{"formula": "CoNi3Cu2", "sg": "No. 99", "case": "(110)-oriented surface, 7.0 Å thin film", "xc": "DFT-PBEsol", "remark": "doubtful", "spin polarization around the Fermi energy [%]": -63.97}
{"formula": "EuPtGe3", "sg": "No. 107", "case": "(100)-oriented surface, 8.9 Å thin film", "xc": "DFT-HSE06", "spin polarization around the Fermi energy [%]": 11.11, "highest spin magnetic moment among all atomic sites [μ_B]": 6.951}
{"formula": "CoPtZn2", "sg": "No. 225", "case": "(110)-oriented surface, 6.2 Å thin film", "xc": "DFT-PBEsol", "remark": "doubtful", "spin polarization around the Fermi energy [%]": -62.59}
{"formula": "SmAgPb", "sg": "P63mc", "case": "(10-10) surface, 8.5 Å film", "xc": "DFT-PBEsol", "spin polarization around the Fermi energy [%]": 80.13, "highest spin magnetic moment among all atomic sites [μ_B]": 5.735}
{"formula": "TbTl3", "sg": "Pm-3m", "case": "(111) surface, 5.4 Å film", "xc": "DFT-PBEsol", "remark": "not the ground state", "spin polarization around the Fermi energy [%]": -72.36, "highest spin magnetic moment among all atomic sites [μ_B]": 5.696}
{"formula": "Zr4VCN4", "sg": "I4mm", "case": "(110) surface, 9.0 Å film", "xc": "DFT-PBEsol", "remark": "doubtful: the cells may be in different spin or electronic states, so their differences needn't come from the stated change", "spin polarization around the Fermi energy [%]": 1.63}
{"formula": "Pt3AgCu8", "case": "(001) thin film, film thickness ~13 Å, {111}-oriented with respect to the parent cubic axes, Co in place of the outermost Cu", "xc": "DFT-HSE06", "remark": "doubtful", "spin polarization around the Fermi energy [%]": -0.20}
{"formula": "Tl2VF6", "sg": "Fm-3m", "case": "neutral F interstitial, 36-atom cell", "xc": "r2SCAN+rVV10", "spin polarization around the Fermi energy [%]": 97.65, "net spin magnetisation per cell [μ_B]": 3, "highest spin magnetic moment among all atomic sites [μ_B]": 0.749}
{"formula": "double perovskite Ba2TmNbO6", "case": "substitutional Cs on the Ba site, 1 in every 8 substituted", "xc": "DFT-HSE06", "spin polarization around the Fermi energy [%]": -100, "net spin magnetisation per cell [μ_B]": 9, "highest spin magnetic moment among all atomic sites [μ_B]": 2.155}
{"formula": "Sc5Co4Ga", "sg": "No. 123", "case": "(110)-oriented surface, 8.8 Å thin film", "xc": "DFT-HSE06", "remark": "doubtful", "spin polarization around the Fermi energy [%]": 2.33}
{"formula": "Mg4FeRh5", "sg": "P4/mmm", "case": "Pt substituting for Rh (site 2 of 3), 5% Pt", "xc": "DFT-r2SCAN", "spin polarization around the Fermi energy [%]": -3.32, "net spin magnetisation per cell [μ_B]": 18.34, "highest spin magnetic moment among all atomic sites [μ_B]": 3.416}
{"formula": "Hf3TaMn4", "sg": "No. 123", "case": "substitutional Nb on the Ta site, 1 in every 4 substituted", "xc": "DFT-PBEsol", "spin polarization around the Fermi energy [%]": -24.43}
{"formula": "Ti2Ta2Co", "sg": "No. 139", "case": "neutral antisite Ti on the Co sublattice, supercell of 25 atoms", "xc": "DFT-r2SCAN", "remark": "doubtful", "spin polarization around the Fermi energy [%]": -6.85, "net spin magnetisation per cell [μ_B]": 0.911, "highest spin magnetic moment among all atomic sites [μ_B]": 1.212}
{"formula": "cubic perovskite BaNbO3", "case": "substitutional Mo on the Nb site, 1 in every 8 substituted", "xc": "mBEEF", "remark": "doubtful", "spin polarization around the Fermi energy [%]": -30.78, "net spin magnetisation per cell [μ_B]": 0.421}
{"formula": "MnCo2Al", "sg": "Fm-3m", "xc": "DFT-r2SCAN", "spin polarization around the Fermi energy [%]": 24.56, "highest spin magnetic moment among all atomic sites [μ_B]": 2.919}
{"formula": "TiCrIr6", "sg": "P-6m2", "case": "neutral Cr-on-Ir antisite (site 2 of 2), 24-atom cell", "xc": "DFT-HSE06", "spin polarization around the Fermi energy [%]": 18.89, "highest spin magnetic moment among all atomic sites [μ_B]": 3.152}
{"formula": "Mn3Si", "sg": "Fm-3m", "case": "Cr substituting for Si, 1 in 8", "xc": "DFT-r2SCAN", "remark": "doubtful: two programs disagree under PBEsol", "spin polarization around the Fermi energy [%]": -41.26, "net spin magnetisation per cell [μ_B]": 75.88, "highest spin magnetic moment among all atomic sites [μ_B]": 3.530}
{"formula": "Fe5Ni", "sg": "C2/m", "case": "(010) surface, 7.3 Å film", "xc": "DFT-PBEsol", "remark": "not the ground state", "spin polarization around the Fermi energy [%]": -14.60, "highest spin magnetic moment among all atomic sites [μ_B]": 2.877}
{"formula": "U3Al2Si3", "sg": "No. 108", "case": "substitutional Nb on the U site (10-fold site), 1 in every 12 substituted", "xc": "MS0", "remark": "doubtful: the result may owe much to the strain of another method's geometry", "spin polarization around the Fermi energy [%]": 13.78, "net spin magnetisation per cell [μ_B]": 3.725, "highest spin magnetic moment among all atomic sites [μ_B]": 1.726}
{"formula": "platinum (Pt)", "sg": "No. 225", "case": "substitutional Fe dopant, 1 in every 27 substituted", "xc": "rev-vdW-DF2", "spin polarization around the Fermi energy [%]": -4.51, "highest spin magnetic moment among all atomic sites [μ_B]": 3.264}
{"formula": "Sr2NiZn2P3", "sg": "P63/mmc", "case": "Zr substituting for Sr, 1 in 12", "xc": "r2SCAN+rVV10", "remark": "doubtful", "spin polarization around the Fermi energy [%]": -10.71, "net spin magnetisation per cell [μ_B]": 0.606, "highest spin magnetic moment among all atomic sites [μ_B]": 0.168}
{"formula": "MnAu4Ag", "sg": "No. 123", "case": "(101)-oriented surface, 12.5 Å thin film", "xc": "DFT-HSE06", "remark": "not the ground state; doubtful", "spin polarization around the Fermi energy [%]": -5.47}
{"formula": "VNbO4", "sg": "No. 119", "case": "substitutional S on the O site (next to 1 Nb and 2 V), 1 in every 20 substituted", "xc": "r2SCAN+D3(BJ)-ATM", "spin polarization around the Fermi energy [%]": 86.71, "net spin magnetisation per cell [μ_B]": 9.758, "highest spin magnetic moment among all atomic sites [μ_B]": 1.576}
{"formula": "uranium diantimonide (USb2)", "sg": "No. 129", "case": "substitutional P on the Sb site (5-fold site), 1 in every 16 substituted", "xc": "DFT-r2SCAN", "spin polarization around the Fermi energy [%]": -2.54, "highest spin magnetic moment among all atomic sites [μ_B]": 2.179}